formula & symmetry & theory & result \\
\hline
RbBeCl$_{3}$ & C2/m & r2SCAN+rVV10 & Be–Cl nearest-neighbor distance 1.98 Å; Rb–Cl nearest-neighbor distance 3.33 Å \\
Pt$_{4}$CuGa & C2/m & r2SCAN & Pt–Cu nearest-neighbor distance 2.62 Å; Pt–Ga nearest-neighbor distance 2.62 Å \\
Cs$_{2}$RbTlF$_{4}$ & P2/m & r2SCAN & Tl–F nearest-neighbor distance 2.82 Å; Rb–F nearest-neighbor distance 2.83 Å; Cs–F nearest-neighbor distance 2.97 Å \\
ordered Ba$_{0.5}$Sr$_{0.5}$AgTeF & P4mm & r2SCAN & Sr–F nearest-neighbor distance 2.54 Å; Ba–F nearest-neighbor distance 2.67 Å; Ag–Te nearest-neighbor distance 2.89 Å \\
SrPdZn$_{2}$Al & Imm2 & r2SCAN & Pd–Al nearest-neighbor distance 2.51 Å; NN Zn–Zn separation 2.58 Å; Sr–Zn nearest-neighbor distance 3.29 Å \\
Ti$_{2}$MoNi$_{9}$ & P4/mmm & r2SCAN & Ti–Ni nearest-neighbor distance 2.52 Å; Mo–Ni nearest-neighbor distance 2.53 Å; NN Ni–Ni separation 2.53 Å \\
Tl4Y3UTe8 & R-3m & r2SCAN+rVV10 & Y–Te nearest-neighbor distance 3.10 Å; U–Te nearest-neighbor distance 3.15 Å; Tl–Te nearest-neighbor distance 3.40 Å \\
Cr(Se$_{2}$O$_{5}$)(HSeO$_{3}$) & P2$_{1}$/c & r2SCAN+U & H–O nearest-neighbor distance 1.00 Å; Se–O nearest-neighbor distance 1.67 Å; Cr–O nearest-neighbor distance 1.97 Å \\